DFT-PBEsol gives L12 lanthanum tristannide (remark: doubtful) a density of states within about 0.2 eV of the Fermi energy of 0.584 states/eV per atom and a Fermi velocity averaged over the Fermi surface of 6.271 10⁵ m/s.
DFT (LDA) gives the (100) surface of Al2NiPt (Pmn21, No. 31) (film thickness 6.2 Å) a density of states within about 0.2 eV of the Fermi energy of 0.396 states/eV per atom.
DFT-PBEsol gives a (110) film of NiAg (about 8 Å thick) a density of states within about 0.2 eV of the Fermi energy of 1.419 states/eV per atom, a spin polarization around the Fermi energy of -72.03 % and a highest spin magnetic moment among all atomic sites of 0.469 μ_B.
DFT-PBE predicts that the (110) surface of AlCoRuTa (P4mm, No. 99) (film thickness 8.8 Å) (remark: doubtful) has a density of states within about 0.2 eV of the Fermi energy of 0.446 states/eV per atom.